First-principles data

Crystal; Space group; System; Functional; Surface energy [J/m²]
BaCaNi; P21/m; (010) surface, 4.2 Å film; r2SCAN; 0.54
B19 TiAu (100); -; d_slab = 18.4 Å; PET-OMat-S (machine-learned potential); 1.42